Relaxed structures from a DFT study of Cl on C's site at the Si core of the basal 90° Shockley partial in SiC (P63mc)

They can include metastable forms and reference structures, such as a clean host or a free molecule. Learned potentials proposed many of the starting structures, and made any amorphous part.

The defect in the dipole's cell (C447ClSi448, charge +2, net moment 1 μB), relaxed in r2SCAN:
896
Lattice="19.5304 -20.1947 -1.4829 17.7455 20.1947 1.5496 0 0 12.3107" pbc="T T T"
C 7.015 -2.979 -0.083
Si 5.34 -2.253 -0.1
C 19.114 -17.967 -0.019
Si 20.917 -17.342 -0.025
C 15.698 -15.41 0.003
C 20.989 -15.449 -0.004
Si 17.477 -14.789 0.003
Si 22.783 -14.826 0
C 17.502 -12.903 0.02
C 22.817 -12.921 0.024
Si 15.738 -12.273 0.022
Si 21.045 -12.285 0.023
Si 26.39 -12.318 0.045
C 10.429 -10.416 0.028
C 15.736 -10.398 0.037
C 21.052 -10.39 0.039
C 26.399 -10.397 0.05
Si 13.963 -9.777 0.037
Si 19.272 -9.759 0.041
Si 24.617 -9.753 0.046
C 8.649 -7.951 0.006
Si 10.42 -7.355 0.039
C 31.821 -5.325 0.033
Si 6.938 -4.852 -0.031
Si 28.156 -4.63 0.014
C 33.739 -2.813 0.014
C 28.15 -2.623 0.006
Si 31.979 -2.166 0
C 13.941 -7.901 0.053
C 19.249 -7.864 0.057
C 24.612 -7.834 0.057
C 29.974 -7.825 0.053
Si 15.695 -7.258 0.06
Si 21.018 -7.232 0.059
Si 26.392 -7.194 0.056
C 10.413 -5.508 0.062
C 15.643 -5.375 0.081
C 20.964 -5.34 0.074
C 26.372 -5.267 0.064
Si 12.139 -4.818 0.083
Si 17.389 -4.727 0.082
Si 22.729 -4.696 0.075
C 12.084 -2.934 0.129
C 17.275 -2.835 0.1
C 22.609 -2.801 0.09
Si 15.478 -2.218 0.115
Si 20.776 -2.186 0.092
Si 26.175 -2.077 0.09
C 15.251 -0.334 0.141
C 20.551 -0.303 0.101
Si 18.75 0.324 0.105
Si 23.985 0.371 0.134
Si 10.322 -2.407 0.155
C 25.773 -0.227 0.179
Si 13.424 0.279 0.192
C 9.898 -0.574 0.451
C 8.312 -0.558 1.102
Si 7.894 -2.391 1.442
C 2.94 -0.318 1.421
Cl 29.684 -0.194 1.44
Si 4.769 0.293 1.37
C 4.944 2.184 1.434
Si 6.784 2.768 1.44
Si 18.269 -17.324 1.526
C 23.661 -15.47 1.535
C 18.335 -15.437 1.539
Si 14.835 -14.771 1.548
Si 20.12 -14.808 1.54
Si 7.768 -7.348 1.539
C 7.781 -5.494 1.522
C 4.443 -2.876 1.451
Si 2.723 -2.214 1.457
Si 34.687 -2.191 1.544
C 34.9 -0.291 1.519
Si 36.713 0.337 1.519
Si 31.757 0.5 1.512
C 31.609 2.312 1.538
Si 33.406 2.92 1.539
C 6.823 4.677 1.495
Si 10.431 10.429 1.544
C 15.803 12.308 1.534
C 21.101 12.284 1.535
Si 17.59 12.928 1.531
Si 22.874 12.888 1.536
Si 12.249 12.959 1.531
C 17.65 14.823 1.512
C 22.912 14.764 1.513
Si 14.114 15.475 1.513
Si 19.444 15.45 1.506
C 19.562 17.349 1.477
Si 17.824 17.994 1.482
C 14.856 -12.895 1.559
C 20.154 -12.911 1.559
C 25.49 -12.945 1.577
Si 13.091 -12.268 1.56
Si 18.387 -12.278 1.562
Si 23.714 -12.296 1.568
C 13.087 -10.406 1.572
C 18.389 -10.393 1.577
C 23.725 -10.39 1.581
Si 11.312 -9.804 1.569
Si 16.613 -9.763 1.579
Si 21.941 -9.756 1.582
Si 27.291 -9.755 1.592
C 11.302 -7.945 1.578
C 16.587 -7.876 1.596
C 21.926 -7.851 1.596
C 27.295 -7.819 1.596
Si 13.053 -7.296 1.593
Si 18.35 -7.242 1.599
Si 23.701 -7.215 1.598
Si 29.08 -7.191 1.592
C 13.019 -5.424 1.618
C 18.293 -5.355 1.617
C 23.66 -5.313 1.611
C 29.091 -5.22 1.585
Si 9.544 -4.916 1.602
Si 14.751 -4.751 1.624
Si 20.048 -4.714 1.617
Si 25.433 -4.656 1.611
Si 30.955 -4.706 1.576
C 19.929 -2.821 1.633
C 25.334 -2.754 1.628
C 30.996 -2.781 1.558
Si 29.129 -2.476 1.568
Si 18.117 -2.2 1.64
Si 23.455 -2.156 1.632
Si 21.379 0.34 1.641
C 10.51 2.085 1.647
C 15.932 2.202 1.641
C 21.231 2.231 1.622
C 26.418 2.373 1.612
Si 12.302 2.768 1.643
Si 17.691 2.838 1.626
Si 22.963 2.884 1.618
Si 28.144 3 1.559
C 12.236 4.672 1.601
C 17.61 4.727 1.601
C 22.912 4.765 1.596
C 28.177 4.849 1.56
Si 8.629 5.285 1.561
Si 14.019 5.33 1.598
Si 19.372 5.367 1.596
Si 24.651 5.44 1.588
Si 29.943 5.447 1.559
C 8.637 7.219 1.554
C 13.991 7.239 1.576
C 19.337 7.259 1.577
C 24.639 7.305 1.576
C 29.952 7.313 1.57
Si 12.205 7.86 1.568
Si 17.557 7.879 1.574
Si 22.864 7.899 1.575
Si 28.178 7.925 1.571
C 12.207 9.777 1.551
C 17.551 9.771 1.556
C 22.856 9.768 1.561
Si 15.778 10.403 1.551
Si 21.088 10.398 1.555
Si 26.397 10.383 1.567
C 9.56 -3.087 1.665
C 14.65 -2.86 1.653
Si 12.867 -2.26 1.677
C 17.911 -0.316 1.651
C 23.164 -0.283 1.654
Si 16.098 0.309 1.671
Si 26.59 0.512 1.733
C 12.576 -0.377 1.758
Si 10.705 0.185 1.89
Si 7.498 0.207 2.749
C 5.625 -0.359 2.88
Si 6.938 -4.852 3.046
C 7.015 -2.979 2.995
Si 5.339 -2.253 2.978
Si 2.09 0.322 2.97
C 7.688 2.105 2.969
C 2.249 2.214 2.991
Si 4.066 2.827 2.982
Si 5.935 5.332 3.036
C 20.294 14.807 3.049
Si 22.076 15.422 3.044
Si 16.791 15.461 3.048
C 16.904 17.362 3.026
C 19.116 -17.969 3.061
Si 20.917 -17.342 3.054
C 15.693 -15.423 3.081
C 20.989 -15.45 3.075
Si 17.471 -14.796 3.082
Si 22.783 -14.826 3.078
C 17.5 -12.907 3.097
C 22.817 -12.921 3.102
Si 15.738 -12.273 3.101
Si 21.045 -12.285 3.102
Si 26.39 -12.318 3.123
C 10.428 -10.415 3.105
C 15.736 -10.397 3.115
C 21.052 -10.39 3.117
C 26.399 -10.397 3.128
Si 13.963 -9.777 3.115
Si 19.272 -9.759 3.12
Si 24.617 -9.753 3.124
C 8.648 -7.95 3.084
C 13.94 -7.901 3.13
C 19.249 -7.863 3.135
C 24.612 -7.834 3.135
C 29.975 -7.826 3.131
Si 10.42 -7.354 3.116
Si 15.695 -7.258 3.137
Si 21.019 -7.232 3.138
Si 26.392 -7.193 3.139
C 10.413 -5.507 3.139
C 26.372 -5.266 3.148
C 31.823 -5.328 3.119
C 33.745 -2.817 3.087
C 28.15 -2.632 3.137
Si 31.987 -2.17 3.094
C 32.292 -0.269 3.058
Si 34.111 0.356 3.078
C 34.222 2.245 3.076
C 28.998 2.401 3.106
Si 9.547 2.691 3.138
Si 30.765 2.946 3.103
Si 25.544 2.979 3.144
C 9.529 4.627 3.117
C 14.933 4.71 3.142
C 20.27 4.739 3.138
C 25.538 4.836 3.123
C 30.81 4.809 3.095
Si 11.321 5.294 3.13
Si 16.705 5.353 3.136
Si 22.021 5.386 3.133
Si 27.292 5.47 3.101
C 11.311 7.22 3.109
C 16.67 7.252 3.116
C 21.993 7.27 3.116
C 27.293 7.326 3.107
Si 9.532 7.86 3.094
Si 14.884 7.87 3.112
Si 20.216 7.885 3.113
Si 25.515 7.917 3.112
C 9.537 9.788 3.083
C 14.883 9.771 3.093
C 20.207 9.768 3.096
C 25.511 9.774 3.106
Si 13.108 10.409 3.088
Si 18.439 10.402 3.092
Si 23.737 10.389 3.097
C 13.13 12.325 3.074
C 18.46 12.299 3.073
C 23.74 12.26 3.08
Si 14.927 12.937 3.07
Si 20.238 12.918 3.07
C 14.983 14.838 3.054
C 15.643 -5.376 3.158
C 20.965 -5.339 3.153
Si 12.139 -4.818 3.16
Si 17.389 -4.727 3.16
Si 22.73 -4.694 3.156
Si 28.158 -4.633 3.156
C 12.084 -2.934 3.206
C 17.274 -2.835 3.178
C 22.614 -2.799 3.175
Si 10.322 -2.407 3.232
Si 15.477 -2.218 3.193
Si 20.78 -2.186 3.174
Si 26.166 -2.074 3.17
C 15.25 -0.334 3.22
C 20.562 -0.303 3.189
C 25.743 -0.231 3.226
Si 18.755 0.324 3.189
Si 23.983 0.369 3.188
C 13.242 2.171 3.194
C 18.596 2.216 3.168
C 23.847 2.261 3.155
Si 15.014 2.818 3.175
Si 20.343 2.854 3.16
Si 13.423 0.279 3.27
Si 28.542 0.64 3.384
C 9.898 -0.574 3.529
C 8.312 -0.558 4.179
Si 4.769 0.293 4.448
C 4.443 -2.876 4.529
Si 7.894 -2.391 4.52
Si 2.723 -2.214 4.535
C 2.94 -0.318 4.499
C 29.701 -0.215 4.54
C 4.944 2.184 4.512
Si 6.784 2.767 4.518
C 18.02 19.891 4.539
Si 18.261 -17.328 4.603
C 23.661 -15.47 4.613
C 18.333 -15.44 4.617
Si 14.837 -14.772 4.623
Si 20.118 -14.809 4.617
C 14.856 -12.895 4.637
C 20.153 -12.912 4.636
Si 13.092 -12.266 4.639
Si 18.386 -12.28 4.639
Si 23.715 -12.296 4.646
Si 11.312 -9.803 4.647
Si 7.768 -7.348 4.616
C 7.781 -5.494 4.6
C 31.016 -2.767 4.633
Si 34.689 -2.193 4.626
Si 29.231 -2.073 4.639
C 34.912 -0.296 4.61
Si 36.716 0.335 4.603
Si 31.464 0.393 4.589
C 31.599 2.273 4.618
Si 33.378 2.891 4.621
C 6.823 4.677 4.573
C 28.173 4.888 4.644
Si 8.629 5.285 4.638
Si 29.947 5.46 4.637
C 8.637 7.219 4.632
C 29.954 7.322 4.647
Si 12.205 7.86 4.646
Si 28.177 7.927 4.648
C 12.208 9.777 4.629
C 17.551 9.771 4.634
C 22.856 9.768 4.638
Si 10.431 10.429 4.622
Si 15.778 10.403 4.629
Si 21.088 10.398 4.632
Si 26.396 10.384 4.644
C 15.803 12.308 4.612
C 21.101 12.284 4.613
Si 17.59 12.928 4.609
Si 22.873 12.888 4.614
Si 12.25 12.957 4.613
C 17.65 14.823 4.59
C 22.911 14.764 4.591
Si 14.116 15.473 4.593
Si 19.444 15.45 4.583
C 19.562 17.349 4.554
Si 17.825 17.994 4.56
C 25.49 -12.945 4.655
C 13.088 -10.405 4.651
C 18.388 -10.394 4.655
C 23.725 -10.389 4.66
Si 16.613 -9.763 4.657
Si 21.942 -9.755 4.66
Si 27.291 -9.754 4.67
C 11.302 -7.944 4.656
C 16.587 -7.876 4.673
C 21.927 -7.85 4.674
C 27.297 -7.822 4.674
Si 13.053 -7.296 4.671
Si 18.349 -7.242 4.677
Si 23.703 -7.213 4.677
Si 29.082 -7.19 4.674
C 13.019 -5.424 4.695
C 18.292 -5.356 4.694
C 23.662 -5.311 4.69
C 29.1 -5.249 4.67
Si 9.544 -4.916 4.68
Si 14.75 -4.752 4.702
Si 20.048 -4.714 4.695
Si 30.936 -4.677 4.656
Si 25.436 -4.65 4.697
C 9.56 -3.087 4.743
C 14.65 -2.86 4.731
C 19.928 -2.822 4.711
C 25.347 -2.745 4.717
Si 18.117 -2.201 4.718
Si 23.472 -2.154 4.716
C 17.91 -0.317 4.729
C 23.211 -0.276 4.747
Si 16.097 0.309 4.748
Si 21.402 0.342 4.729
Si 26.575 0.567 4.732
C 10.51 2.085 4.724
C 15.932 2.202 4.718
C 21.239 2.231 4.702
C 26.402 2.422 4.69
Si 12.302 2.768 4.721
Si 17.692 2.838 4.704
Si 22.972 2.882 4.694
Si 28.136 3.061 4.65
C 12.236 4.672 4.678
C 17.61 4.727 4.679
C 22.916 4.763 4.674
Si 14.019 5.33 4.676
Si 19.372 5.367 4.673
Si 24.655 5.438 4.665
C 13.992 7.239 4.653
C 19.337 7.259 4.655
C 24.641 7.304 4.653
Si 17.557 7.879 4.652
Si 22.865 7.898 4.652
Si 12.866 -2.26 4.754
C 12.575 -0.377 4.836
Si 10.705 0.185 4.968
Si 7.498 0.207 5.826
C 5.625 -0.359 5.958
Si 2.09 0.322 6.049
C 7.688 2.105 6.047
C 19.113 -17.969 6.138
Si 20.914 -17.343 6.131
Si 6.938 -4.852 6.124
C 7.015 -2.979 6.072
Si 5.339 -2.253 6.055
C 32.279 -0.268 6.12
Si 34.071 0.35 6.143
Si 28.925 0.551 6.051
C 2.25 2.214 6.07
Si 4.066 2.827 6.06
Si 5.935 5.332 6.114
Si 14.927 12.937 6.149
Si 20.238 12.918 6.148
C 14.984 14.837 6.133
C 20.294 14.807 6.127
Si 22.076 15.422 6.122
Si 16.791 15.46 6.127
C 16.907 17.36 6.104
C 20.988 -15.45 6.152
C 15.692 -15.424 6.158
Si 17.469 -14.797 6.158
Si 22.782 -14.826 6.156
C 17.5 -12.907 6.175
C 22.816 -12.921 6.179
Si 15.738 -12.273 6.178
Si 21.044 -12.285 6.179
Si 26.391 -12.317 6.201
C 10.428 -10.412 6.184
C 15.735 -10.397 6.192
C 21.052 -10.39 6.195
C 26.4 -10.397 6.206
Si 13.963 -9.776 6.193
Si 19.272 -9.759 6.197
Si 24.619 -9.75 6.202
C 8.648 -7.95 6.162
C 13.94 -7.9 6.208
C 19.249 -7.864 6.213
C 24.616 -7.83 6.213
C 29.977 -7.83 6.211
Si 10.42 -7.355 6.194
Si 15.695 -7.258 6.215
Si 21.019 -7.231 6.215
Si 26.398 -7.184 6.215
C 10.413 -5.507 6.217
C 15.643 -5.376 6.236
C 20.965 -5.339 6.23
C 26.386 -5.256 6.223
C 31.82 -5.322 6.194
Si 12.139 -4.818 6.238
Si 17.388 -4.728 6.237
Si 22.73 -4.694 6.233
Si 28.182 -4.589 6.205
C 22.614 -2.8 6.249
C 33.751 -2.817 6.167
C 28.186 -2.608 6.179
Si 31.993 -2.156 6.167
Si 26.24 -2.074 6.245
C 18.597 2.216 6.245
C 34.218 2.239 6.153
C 23.858 2.266 6.239
C 28.998 2.397 6.159
Si 9.547 2.691 6.216
Si 20.344 2.855 6.236
Si 25.55 2.986 6.233
Si 30.774 2.951 6.16
C 9.529 4.627 6.195
C 14.933 4.71 6.22
C 20.27 4.74 6.215
C 25.539 4.842 6.209
C 30.811 4.816 6.171
Si 11.321 5.294 6.208
Si 16.705 5.353 6.214
Si 22.022 5.386 6.209
Si 27.289 5.485 6.187
C 11.311 7.22 6.187
C 16.67 7.252 6.193
C 21.993 7.27 6.193
C 27.291 7.336 6.188
Si 9.532 7.861 6.172
Si 14.884 7.87 6.19
Si 20.216 7.885 6.191
Si 25.514 7.922 6.19
C 9.538 9.788 6.161
C 14.883 9.771 6.171
C 20.207 9.768 6.174
C 25.51 9.777 6.183
Si 13.108 10.409 6.167
Si 18.439 10.403 6.169
Si 23.736 10.39 6.175
C 13.13 12.324 6.153
C 18.46 12.299 6.151
C 23.74 12.261 6.157
C 12.084 -2.934 6.284
C 17.273 -2.836 6.256
Si 10.322 -2.407 6.31
Si 15.477 -2.219 6.271
Si 20.781 -2.187 6.25
C 15.249 -0.334 6.297
C 20.564 -0.304 6.261
C 25.92 -0.201 6.327
Si 13.423 0.278 6.347
Si 18.756 0.324 6.263
Si 24.057 0.383 6.278
C 13.242 2.171 6.272
Si 15.014 2.818 6.253
C 9.898 -0.574 6.606
C 8.312 -0.558 7.257
Si 4.77 0.293 7.526
C 4.443 -2.876 7.607
Si 7.894 -2.391 7.598
Si 2.723 -2.214 7.613
C 2.941 -0.318 7.577
C 29.68 -0.206 7.572
Si 31.458 0.387 7.646
C 4.944 2.184 7.59
Si 6.784 2.767 7.596
C 19.563 17.348 7.632
Si 17.825 17.994 7.639
C 18.023 19.89 7.621
Si 18.259 -17.329 7.678
C 23.661 -15.47 7.69
C 18.332 -15.44 7.694
Si 14.836 -14.772 7.698
Si 20.117 -14.809 7.694
C 14.857 -12.894 7.714
C 20.153 -12.912 7.714
C 25.49 -12.945 7.732
Si 13.092 -12.267 7.716
Si 18.386 -12.28 7.716
Si 23.715 -12.296 7.723
C 13.087 -10.406 7.729
C 18.388 -10.394 7.732
C 23.726 -10.389 7.737
Si 11.312 -9.803 7.726
Si 16.613 -9.763 7.735
Si 21.942 -9.755 7.737
Si 27.292 -9.752 7.747
C 11.302 -7.944 7.734
Si 7.768 -7.348 7.694
Si 13.053 -7.296 7.749
Si 29.081 -7.181 7.747
C 7.781 -5.494 7.678
C 29.098 -5.239 7.739
Si 30.933 -4.669 7.73
C 31.013 -2.765 7.71
Si 34.688 -2.189 7.701
Si 29.226 -2.065 7.693
C 34.9 -0.294 7.681
Si 36.705 0.334 7.678
C 31.593 2.274 7.688
Si 33.373 2.888 7.692
Si 28.152 3.037 7.709
C 6.823 4.677 7.651
C 28.175 4.877 7.713
Si 8.629 5.285 7.716
Si 24.651 5.445 7.742
Si 29.946 5.459 7.713
C 8.637 7.219 7.71
C 13.992 7.239 7.731
C 19.337 7.259 7.732
C 24.638 7.309 7.731
C 29.953 7.322 7.725
Si 12.205 7.86 7.724
Si 17.557 7.879 7.729
Si 22.863 7.9 7.73
Si 28.178 7.931 7.726
C 12.208 9.776 7.707
C 17.551 9.771 7.711
C 22.855 9.77 7.716
Si 10.432 10.43 7.701
Si 15.778 10.404 7.707
Si 21.088 10.399 7.71
Si 26.396 10.385 7.722
C 15.803 12.308 7.69
C 21.101 12.284 7.691
Si 17.59 12.928 7.687
Si 22.873 12.889 7.691
Si 12.247 12.964 7.69
C 17.65 14.823 7.668
C 22.911 14.764 7.669
Si 14.112 15.477 7.67
Si 19.444 15.45 7.661
C 16.587 -7.876 7.751
C 21.928 -7.85 7.751
C 27.298 -7.819 7.751
Si 18.349 -7.243 7.754
Si 23.705 -7.211 7.753
C 13.018 -5.425 7.773
C 18.292 -5.356 7.772
C 23.665 -5.308 7.766
Si 9.544 -4.916 7.757
Si 14.75 -4.752 7.78
Si 20.048 -4.714 7.772
Si 25.442 -4.645 7.764
C 9.56 -3.087 7.821
C 14.65 -2.86 7.808
C 19.928 -2.822 7.787
C 25.356 -2.739 7.779
Si 12.866 -2.26 7.832
Si 18.117 -2.201 7.794
Si 23.48 -2.157 7.784
C 17.911 -0.317 7.804
C 23.222 -0.278 7.801
Si 16.098 0.309 7.825
Si 21.407 0.342 7.792
C 10.51 2.085 7.802
C 15.932 2.202 7.795
C 21.238 2.231 7.776
C 26.421 2.4 7.772
Si 12.302 2.768 7.798
Si 17.692 2.838 7.781
Si 22.969 2.883 7.772
C 12.236 4.672 7.756
C 17.61 4.727 7.756
C 22.914 4.765 7.751
Si 14.019 5.33 7.753
Si 19.373 5.367 7.751
C 12.575 -0.377 7.913
Si 26.632 0.557 7.948
Si 10.705 0.185 8.045
Si 7.498 0.207 8.904
C 5.626 -0.36 9.036
Si 28.819 0.554 9.013
Si 5.34 -2.253 9.133
Si 2.09 0.322 9.125
C 7.689 2.105 9.124
C 2.249 2.213 9.147
Si 4.065 2.827 9.137
C 19.114 -17.969 9.213
Si 20.915 -17.343 9.207
C 15.691 -15.424 9.235
C 20.989 -15.45 9.229
Si 17.47 -14.797 9.235
Si 22.783 -14.826 9.233
C 8.649 -7.951 9.239
Si 6.938 -4.852 9.202
C 7.015 -2.979 9.15
C 33.746 -2.815 9.245
Si 31.986 -2.155 9.235
C 32.259 -0.266 9.199
Si 34.061 0.351 9.211
C 34.214 2.239 9.229
C 29.004 2.401 9.227
Si 30.768 2.951 9.226
C 30.812 4.817 9.247
Si 5.935 5.332 9.191
Si 9.532 7.861 9.249
C 9.538 9.787 9.239
C 14.883 9.772 9.249
Si 13.108 10.411 9.244
Si 18.439 10.403 9.247
C 13.13 12.327 9.23
C 18.46 12.299 9.228
C 23.74 12.261 9.235
Si 14.926 12.938 9.227
Si 20.238 12.918 9.226
C 14.982 14.838 9.211
C 20.294 14.807 9.205
Si 22.076 15.422 9.199
Si 16.789 15.461 9.204
C 16.906 17.361 9.183
C 17.5 -12.907 9.253
C 22.817 -12.921 9.257
Si 15.738 -12.273 9.255
Si 21.045 -12.285 9.256
Si 26.39 -12.317 9.278
C 10.428 -10.415 9.262
C 15.735 -10.397 9.27
C 21.052 -10.39 9.272
C 26.399 -10.397 9.282
Si 13.962 -9.777 9.271
Si 19.272 -9.759 9.274
Si 24.619 -9.75 9.279
C 13.94 -7.901 9.286
C 19.249 -7.863 9.29
C 24.615 -7.83 9.29
C 29.976 -7.829 9.285
Si 10.42 -7.355 9.272
Si 15.695 -7.258 9.293
Si 21.019 -7.231 9.292
Si 26.397 -7.183 9.29
C 10.413 -5.507 9.295
C 15.643 -5.376 9.314
C 20.966 -5.339 9.307
C 26.382 -5.255 9.298
C 31.818 -5.319 9.272
Si 12.139 -4.818 9.316
Si 17.388 -4.727 9.314
Si 22.731 -4.694 9.307
Si 28.176 -4.585 9.269
C 17.273 -2.836 9.333
C 22.616 -2.798 9.32
C 28.171 -2.599 9.253
Si 15.477 -2.219 9.348
Si 20.782 -2.186 9.324
Si 26.207 -2.077 9.325
C 20.568 -0.303 9.331
Si 18.757 0.324 9.337
C 13.242 2.171 9.349
C 18.597 2.216 9.322
C 23.848 2.264 9.314
Si 9.547 2.691 9.294
Si 15.014 2.818 9.33
Si 20.344 2.854 9.313
Si 25.54 2.99 9.297
C 9.529 4.627 9.273
C 14.933 4.71 9.297
C 20.27 4.739 9.292
C 25.536 4.844 9.281
Si 11.321 5.294 9.286
Si 16.705 5.353 9.291
Si 22.022 5.386 9.287
Si 27.289 5.482 9.254
C 11.311 7.219 9.264
C 16.67 7.252 9.271
C 21.993 7.27 9.271
C 27.292 7.333 9.263
Si 14.884 7.87 9.267
Si 20.216 7.885 9.268
Si 25.514 7.921 9.268
C 20.207 9.768 9.252
C 25.51 9.777 9.262
Si 23.736 10.39 9.253
C 12.084 -2.934 9.362
Si 10.322 -2.407 9.388
C 15.249 -0.334 9.374
C 25.792 -0.222 9.412
Si 13.423 0.278 9.424
Si 24.003 0.374 9.357
C 9.898 -0.574 9.684
C 8.312 -0.558 10.335
C 29.637 -0.202 10.611
Si 4.769 0.293 10.603
C 4.443 -2.876 10.685
Si 7.894 -2.391 10.676
Si 2.723 -2.214 10.691
C 2.94 -0.318 10.654
C 34.904 -0.296 10.746
Si 36.711 0.335 10.75
Si 31.429 0.399 10.709
C 4.944 2.184 10.667
Si 6.784 2.767 10.673
C 6.823 4.677 10.728
C 17.65 14.823 10.746
C 22.912 14.764 10.747
Si 14.11 15.478 10.746
Si 19.444 15.45 10.739
C 19.563 17.348 10.71
Si 17.824 17.994 10.715
C 18.022 19.89 10.694
Si 18.267 -17.325 10.754
C 23.661 -15.47 10.768
C 18.334 -15.438 10.771
Si 14.835 -14.772 10.775
Si 20.12 -14.808 10.772
C 14.855 -12.896 10.792
C 20.153 -12.911 10.791
C 25.49 -12.945 10.81
Si 13.09 -12.269 10.795
Si 18.387 -12.278 10.793
Si 23.715 -12.296 10.8
C 13.087 -10.407 10.807
C 18.389 -10.393 10.809
C 23.725 -10.389 10.814
Si 11.312 -9.804 10.803
Si 16.613 -9.763 10.812
Si 21.941 -9.755 10.814
Si 27.291 -9.754 10.824
C 11.302 -7.945 10.811
C 16.587 -7.876 10.829
C 21.926 -7.851 10.828
C 27.296 -7.821 10.828
Si 7.768 -7.349 10.772
Si 13.053 -7.296 10.826
Si 18.35 -7.242 10.832
Si 23.702 -7.214 10.83
Si 29.081 -7.188 10.819
C 7.781 -5.494 10.755
C 18.293 -5.355 10.849
C 23.66 -5.312 10.843
C 29.095 -5.244 10.808
Si 9.544 -4.916 10.835
Si 20.048 -4.714 10.849
Si 25.433 -4.652 10.838
Si 30.93 -4.671 10.805
C 31.003 -2.757 10.788
Si 34.685 -2.192 10.774
Si 29.212 -2.067 10.756
C 31.592 2.274 10.761
C 26.396 2.416 10.84
Si 33.374 2.89 10.765
Si 28.134 3.056 10.756
C 12.236 4.672 10.834
C 17.61 4.727 10.834
C 22.914 4.764 10.83
C 28.172 4.883 10.789
Si 8.629 5.285 10.794
Si 14.019 5.33 10.831
Si 19.372 5.367 10.828
Si 24.653 5.439 10.822
Si 29.948 5.457 10.788
C 8.637 7.219 10.788
C 13.992 7.239 10.809
C 19.337 7.259 10.81
C 24.64 7.304 10.81
C 29.953 7.319 10.803
Si 12.205 7.86 10.801
Si 17.557 7.879 10.807
Si 22.864 7.899 10.808
Si 28.177 7.926 10.805
C 12.208 9.776 10.784
C 17.551 9.771 10.789
C 22.856 9.768 10.794
Si 10.432 10.43 10.776
Si 15.778 10.404 10.785
Si 21.088 10.398 10.788
Si 26.396 10.384 10.8
C 15.803 12.308 10.768
C 21.101 12.284 10.768
Si 17.59 12.928 10.764
Si 22.874 12.888 10.769
Si 12.247 12.966 10.766
C 13.019 -5.425 10.851
Si 14.751 -4.752 10.857
C 9.56 -3.087 10.899
C 14.65 -2.86 10.886
C 19.929 -2.821 10.862
C 25.339 -2.75 10.859
Si 12.866 -2.26 10.91
Si 18.117 -2.201 10.87
Si 23.464 -2.155 10.863
C 17.911 -0.316 10.879
C 23.187 -0.278 10.889
Si 16.097 0.309 10.901
Si 21.389 0.341 10.875
C 10.51 2.085 10.88
C 15.932 2.202 10.873
C 21.235 2.232 10.856
Si 12.302 2.768 10.876
Si 17.691 2.838 10.858
Si 22.967 2.883 10.851
C 12.575 -0.377 10.991
Si 26.479 0.558 10.968
Si 10.705 0.185 11.123
Si 28.611 0.664 11.813
Si 7.498 0.207 11.982
C 5.626 -0.359 12.113
Si 2.09 0.322 12.202
C 7.689 2.105 12.202
C 2.249 2.214 12.224
Si 4.066 2.827 12.215
C 32.264 -0.262 12.261
Si 34.097 0.356 12.273
C 34.218 2.245 12.305
C 28.994 2.388 12.293
Si 30.768 2.944 12.29
C 30.808 4.807 12.326
Si 5.935 5.332 12.268
Si 27.292 5.469 12.343
C 11.311 7.22 12.342
C 16.67 7.252 12.349
C 21.993 7.27 12.349
C 27.293 7.325 12.344
Si 9.532 7.861 12.327
Si 14.884 7.87 12.345
Si 20.216 7.885 12.346
Si 25.515 7.918 12.346
C 9.538 9.788 12.316
C 14.883 9.771 12.326
C 20.207 9.768 12.329
C 25.511 9.774 12.339
Si 13.108 10.409 12.32
Si 18.439 10.403 12.325
Si 23.737 10.388 12.331
C 13.13 12.325 12.306
C 18.46 12.299 12.306
C 23.74 12.26 12.313
Si 14.926 12.938 12.303
Si 20.238 12.918 12.303
C 14.982 14.839 12.288
C 20.294 14.807 12.282
Si 22.076 15.422 12.277
Si 16.79 15.461 12.281
C 16.904 17.361 12.261
C 13.242 2.171 12.427
C 18.594 2.216 12.4
C 23.847 2.262 12.395
Si 9.547 2.691 12.371
Si 15.014 2.818 12.408
Si 20.341 2.855 12.391
Si 25.543 2.979 12.391
C 9.529 4.627 12.35
C 14.933 4.71 12.375
C 20.269 4.74 12.37
C 25.538 4.835 12.365
Si 11.321 5.294 12.363
Si 16.706 5.353 12.369
Si 22.02 5.387 12.365
C 18.02 19.891 13.771
